We ran PBEsol on tetragonal Sr2TiCoO6 (space group P4/mmm) and found that its average volume per atom is 11.1 A^3/atom.